Calculated properties

gaseous OsBr4⁺, cation of: osmium tetrabromide by ωB97M-V//ωB97X-D3(BJ) → spin degeneracy of the electronic ground state 2
cobalt monosilicide (space group P2₁3), Ge randomly substituted for Si, 6% of Si sites, equivalent to 3.1 per 100 total lattice sites by r²SCAN on PBEsol geometries → electronic density of states at the Fermi energy, N(E_F) 0.16 states/(eV atom)
tetragonal (P42/nmc) phase of ZrO₂ doped with Ca on 6.25% of cation sites, with 3.12% of the O sites vacant for charge compensation, zero stress, one Zr₃₀Ca₂O₆₂ special quasirandom structure (SQS) by GGA-PBEsol (remark: the same calculation in r2SCAN+rVV10 missed its lab check; the polar phase is strongly distorted) → relative energy (polar Pca2_1 phase = 0) -21.4 meV per formula unit
one K atom on suspended single-layer 1H-MoS₂ with a vacancy cluster of one Mo plus three nearest-neighbour S atoms, cut from the top face by r²SCAN+rVV10 (remark: not checked against measurements) → E_a for penetration of the sheet from above, from the landing site 3.50 eV, activation energy for passing through the sheet from below, starting from the landing site 3.51 eV
O-site-doped ZnO (P63mc, [H]/([H]+[O]) = 6.25%, N_H = 2.6×10²¹ cm⁻³), ordered doping, neutral 3m-symmetry centers, lattice parameters constrained to undoped r2SCAN values, excluding spin-orbit coupling by LAK on r²SCAN geometries (remark: not checked against measurements; another form is close in energy, and other methods may prefer it) → E_v(doped) − E_v(undoped) for the lowest sublevel of the split edge -0.562 eV, weight of the lowest split VBM level in the spectral function 8 %, doping-induced shift of the second-lowest VBM-derived level -0.047 eV, spectral weight carried by the second-lowest component of the split valence band maximum 76 %
bare copper(111), reaction Hf(NEtMe)4 → Hf(NEtMe)3* + NEtMe* (Hf(NEtMe)4 = tetrakis(ethylmethylamido)hafnium) at a full inhibitor layer of ethanol (bound by EtOH → C2H5O* + ½ H2; 4.7 per nm²), less one molecule per cell,, 1.48 nm² supercell, gas pressure 10 Pa by transition-state theory on r²SCAN+rVV10 (remark: not checked against measurements; a product has no bond to the surface, and might desorb; from a constrained structure, not a true saddle; includes a rearrangement of the surface; the inhibitors move aside, over an unknown barrier; with estimated vibrations) → decadic logarithm of the reverse reaction rate constant, k in s⁻¹, at 250 °C 2.0
Cu₂O(100) with a bridging OH density of 5.6 nm⁻², as a model of the native oxide on Cu, reaction O-H* + HfCp(OMe)3 → O-Hf(OMe)3* + CpH (HfCp(OMe)3 = (cyclopentadienyl)trimethoxohafnium), surface cell area 1.43 nm² by r²SCAN+rVV10 → Bader charge of the reacting O atom at the transition state -1.23 e, Bader charge of the reacting H atom at the transition state 0.40 e, Bader charge of the reacting Hf atom at the transition state 2.60 e
reaction Ir(MeCp)(chd)* → Ir(cyclo[CH2CHCHCHCHCH])(MeCp)* + H* on Ir(111) precovered with 1.2 (MeCp) per nm², 1.61 nm² cell, chd: 1,3-cyclohexadiene by optB88-vdW//rev-vdW-DF2 (remark: the same calculation in rev-vdW-DF2 missed its lab check on clean surfaces' barriers) → activation barrier relative to the adsorbed reactant 0.65 eV